Q: What does GAM give for the (100) surface of Y3Ge2 in P4/mbm (7.5 Å film)?
A: The density of states N(E) averaged over approximately E<sub>F</sub> ± 0.2 eV is 1.343 states/eV per atom.

Task: estimate the DFT (r2SCAN) result for a Co<sub>3</sub>Zn(11-20) slab in No. 187 (5.0 Å thick film).
Answer: density of states N(E) averaged over approximately E<sub>F</sub> ± 0.2 eV 0.674 states/eV per atom and maximum local spin moment 2.086 μB

Task: estimate the vdW-DF3-opt2 result for a Pd<sub>2</sub>Te(001) slab in No. 139 (4.1 Å thick film) (remark: doubtful).
Answer: density of states N(E) averaged over approximately E<sub>F</sub> ± 0.2 eV 0.482 states/eV per atom

Task: estimate the DFT (r2SCAN) result for SmCoSb<sub>2</sub> in No. 129.
Answer: density of states N(E) averaged over approximately E<sub>F</sub> ± 0.2 eV 1.313 states/eV per atom, spin polarisation near the Fermi level 59.70 % and maximum local spin moment 5.598 μB

Task: estimate the hybrid DFT (HSE06) result for Ta<sub>7</sub>Mo in No. 166.
Answer: density of states N(E) averaged over approximately E<sub>F</sub> ± 0.2 eV 0.912 states/eV per atom

Q: What does hybrid DFT (HSE06) give for a nanosheet of Pt<sub>3</sub>SSe<sub>2</sub>Te<sub>3</sub> in No. 8 (N = 2 layers)?
A: The density of states N(E) averaged over approximately E<sub>F</sub> ± 0.2 eV is 0.152 states/eV per atom.

Q: What does rev-vdW-DF2 give for a film with its surfaces parallel to the (001) planes of Pd<sub>2</sub>Au<sub>5</sub>Ag<sub>2</sub> (thickness ≈ 8 Å, indices referred to the ordered cell) (remark: doubtful)?
A: The density of states N(E) averaged over approximately E<sub>F</sub> ± 0.2 eV is 0.262 states/eV per atom.

Task: estimate the BEEF-vdW result for a Ti<sub>2</sub>Ir<sub>3</sub>Sn<sub>2</sub>(11-20) slab in No. 160 (6.6 Å thick film).
Answer: density of states N(E) averaged over approximately E<sub>F</sub> ± 0.2 eV 0.581 states/eV per atom

Task: estimate the DFT (r2SCAN) result for the (11-20) surface of CaLa2P in R-3m (6.0 Å film).
Answer: density of states N(E) averaged over approximately E<sub>F</sub> ± 0.2 eV 1.454 states/eV per atom

Task: estimate the hybrid DFT (HSE06) result for a MnPdP(100) slab in No. 129 (5.4 Å thick film).
Answer: density of states N(E) averaged over approximately E<sub>F</sub> ± 0.2 eV 0.282 states/eV per atom, spin polarisation near the Fermi level 76.64 % and maximum local spin moment 4.215 μB

Q: What does r2SCAN+D3(BJ) give for SnAsSe<sub>3</sub> in No. 186?
A: The density of states N(E) averaged over approximately E<sub>F</sub> ± 0.2 eV is 0.501 states/eV per atom.

Q: What does DFT (PBEsol) give for an Ag<sub>2</sub>Cu<sub>3</sub>Al<sub>2</sub>(001) slab in No. 12 (6.9 Å thick film)?
A: The density of states N(E) averaged over approximately E<sub>F</sub> ± 0.2 eV is 0.283 states/eV per atom.

Task: estimate the hybrid DFT (HSE06) result for ScAg<sub>8</sub> in No. 139.
Answer: density of states N(E) averaged over approximately E<sub>F</sub> ± 0.2 eV 0.354 states/eV per atom

Task: estimate the HSEsol+SOC result for the (100) surface of La3Ir in Pnma (3.7 Å film).
Answer: density of states N(E) averaged over approximately E<sub>F</sub> ± 0.2 eV 1.137 states/eV per atom

Task: estimate the HISS+SOC result for the (100) surface of TaNbSn in I4mm (5.3 Å film).
Answer: density of states N(E) averaged over approximately E<sub>F</sub> ± 0.2 eV 0.646 states/eV per atom

Task: estimate the hybrid DFT (HSE06) result for a film with its surfaces parallel to the (100) planes of Pd<sub>4</sub>Au<sub>4</sub>Bi (film thickness ~9 Å, plane indexed on the ordered lattice, Cu replacing the outermost Au atoms).
Answer: density of states N(E) averaged over approximately E<sub>F</sub> ± 0.2 eV 0.403 states/eV per atom